Computed values

- SiO2 on Si(001), added S atom (bonded to 1 Si at 2.05 Å; 0.6 Å into the amorphous SiO2 from the interface) at a Si dangling bond (backed by three Si, a model of the Pb1 centre) with added S (charge -1; at the interface) in a stack: HSE06 ΔSCF (remark: atoms' shifts narrowly missed their lab check; one small model of the interface) core-level S 2p3/2 binding energy (from the valence band maximum of Si, calibrated to one measured line) 158.78 eV
- uncovered (100) face of Si0.5Ge0.5, reconstructed into asymmetric dimers with primitive (2×2) periodicity, S atom (in F3S; bonded to 3 F, and to Ge of the surface) of reacted SF6 (split into F3S (on Ge), F (on Ge) and 2 × F (on Si)), areal coverage of 0.82 per square nanometer: r2SCAN ΔSCF on r2SCAN+rVV10 geometries (remark: its lab check passed, but had no case like this; one random arrangement of the alloy; other products may be lower; less sure, as electrons probably drifted into a level that the hole pulls down) core-level S 2p3/2 binding energy (from the vacuum level of the adsorbate-free surface, calibrated to one measured line) 171.11 eV
- (010) β-Ga2O3 hydroxylated to 5.8 bridging and 5.8 terminal OH/nm², S atom (in SH; bonded to H, and to Ga of the surface; accepting an H bond from O) of the adsorbed product of the step OH* + H2S → SH* + H2O, areal coverage of 0.73 per square nanometer: r2SCAN ΔSCF on r2SCAN+rVV10 geometries (remark: its lab check passed, but had no case like this; the product may have lower forms) core-level S 2p3/2 binding energy (from the vacuum level of the adsorbate-free surface, calibrated to one measured line) 167.26 eV
- clean (110) surface of InP, S atom (in F3S, which has no bond to the surface; bonded to 3 F) of reacted SF6 (split into F3S (with no bond to the surface), 2 × F (on In) and F (on P)), areal coverage of 0.68 per square nanometer: HSE06 ΔSCF on r2SCAN+rVV10 geometries (remark: its lab check passed, but had no case like this; other products may be lower; less sure, as electrons probably drifted into a level that the hole pulls down; a charge-transfer final state, so the main line may lie higher; functionals disagree widely) core-level S 2p3/2 binding energy (from the vacuum level of the adsorbate-free surface, calibrated to one measured line) 175.24 eV
- bare Ge(100), with buckled dimers (p(2×2)), S atom (in F2S; bonded to 2 F, and to Ge of the surface) of reacted SF4 (split into F2S (on Ge) and 2 × F (on Ge)), coverage 0.78 per nm²: r2SCAN ΔSCF on r2SCAN+rVV10 geometries (remark: its lab check passed, but had no case like this; other products may be lower; less sure, as electrons probably drifted into a level that the hole pulls down) core-level S 2p3/2 binding energy (from the vacuum level of the adsorbate-free surface, calibrated to one measured line) 170.52 eV
- HfO2/SiO2/Si0.75Ge0.25(001) (channel strained to Si), added S atom (bonded to 1 Si at 2.03 Å; 1.8 Å into the amorphous SiO2 from the Si0.75Ge0.25/SiO2 interface at the channel's lower face) at a Si dangling bond (backed by two Ge and one O) with added S (charge -1; 0.9 Å into the amorphous SiO2 from the Si0.75Ge0.25/SiO2 interface at the channel's lower face) in a stack: HSE06 ΔSCF (remark: atoms' shifts narrowly missed their lab check; one small model of the interface; the alloy is an ordered stand-in) core-level S 2p3/2 binding energy (from the valence band maximum of Si0.75Ge0.25, calibrated to one measured line) 159.69 eV
- bare (110)-oriented tungsten surface, S atom (bonded to 2 H, and to 2 W of the surface) of intact adsorbed H2S, areal coverage of 0.88 per square nanometer: PBEsol ΔSCF on r2SCAN+rVV10 geometries (remark: its lab check passed, but had no case like this; at best metastable, as a reacted form is lower) core-level S 2p3/2 binding energy (from the Fermi level, calibrated to one measured line) 164.26 eV
- bare (100)-oriented copper surface, S atom (in F3S, which has no bond to the surface; bonded to 3 F) of reacted SF6 (split into F3S (with no bond to the surface) and 3 × F (on Cu)), areal coverage of 0.99 per square nanometer: r2SCAN ΔSCF on r2SCAN+rVV10 geometries (remark: its lab check passed, but had no case like this; other products may be lower; a charge-transfer final state, so the main line may lie higher) core-level S 2p3/2 binding energy (from the Fermi level, calibrated to one measured line) 168.65 eV
- hydroxylated monoclinic HfO2(-111), with 2.3 terminal OH and 2.3 bridging OH per nm², S atom (in F3S; bonded to 3 F, and to O of the surface) of reacted SF4 (split into F3S (on O) and F (on Hf)), coverage 0.76 per nm²: r2SCAN ΔSCF on r2SCAN+rVV10 geometries (remark: its lab check passed, but had no case like this; other products may be lower; less sure, as electrons probably drifted into a level that the hole pulls down) core-level S 2p3/2 binding energy (from the vacuum level of the adsorbate-free surface, calibrated to one measured line) 174.27 eV